Calculated properties

Compound	Space group	System	Functional	Remark	Result	measured
lead dioxide	Pnma, no. 62	Cd_Pb center, Cd doping level: 25%	OFR2	-	density of states N(E) averaged over approximately EF ± 0.4 eV 0.840 states/eV per atom	-
ZrPd₅In₄	P4/mmm, no. 123	(101) slab, 13.0 Å slab	DFT-HSE06	-	vacuum work function 4.35 eV	-
wurtzite zinc selenide	-	-	DFT-HSE06	-	calculated largest energy gap near the Fermi level 2.381 eV; calculated occupied-unoccupied gap 2.381 eV	band gap 2.8 eV (wurtzite, 0 K, direct)
La3YAu4Ge4	C2/m	-	DFT-HSE06	doubtful: it includes the strain energy of another functional's geometry	mixing enthalpy with respect to P63/mmc LaAuGe and P63/mmc YAuGe 3.890 meV atom⁻¹	-
Mg₂ZrO₄	C2/m, no. 12	neutral V_Zr center, relative to the pure elements, supercell of 42 atoms	WC	doubtful: it includes the strain energy of another functional's geometry	E_form 16.85 eV	-
V₂Mo₃	R3̄m, no. 166	neutral Vac_Mo center (next to 2 Mo and 6 V), Mo-rich case, periodic cell with 35 atoms	optPBE-vdW	doubtful: it includes the strain energy of another functional's geometry	E_form 3.60 eV	-
dicalcium manganate	-	slab cut parallel to the (010) plane, approximately 14 Å thick, indexed in the unit cell of the ordered structure	DFT-r2SCAN	-	conduction band minimum below the vacuum level 2.83 eV	-
RhPO5	C2/c	-	DFT-r2SCAN	-	density of states N(E) averaged over approximately EF ± 0.4 eV 0.378 states/eV per atom; spin polarization P close to the Fermi level -27.82 %; largest local magnetic moment (spin contribution) 0.558 μB	-